DFT results

SrB2O3F2 in P21 / HSE06 hybrid DFT / theoretical direct gap Eg^dir: 9.67 eV / theoretical Eg^SOC: 9.13 eV
cesium indium oxide CsInO2 in Pna2_1, (110) face / r2SCAN meta-GGA / ionisation energy: 3.23 eV
lithium zinc niobium nitride Li5ZnNbN4 in Pmmn / HSE06 hybrid DFT / theoretical direct gap Eg^dir: 4.01 eV
palladium germanide Pd5Ge2 in C2/c, (110) face / r2SCAN meta-GGA / work function: 4.65 eV
intermetallic NiPd7In2Al2(013) surface in Pm, NSP calculation / r2SCAN+rVV10 / surface energy γ: 1.68 J/m2
Ir in Fm-3m / r2SCAN meta-GGA / formation energy per atom: 0.08 eV/atom
intermetallic Sc2WAl3 in P4_332 / r2SCAN meta-GGA / average energy of a set of vacancies: 1.18 eV
intermetallic CsLiScIn3 in P4/nmm / r2SCAN+rVV10, for its lowest face / surface energy: 0.12 J/m2 / WF: 2.22 eV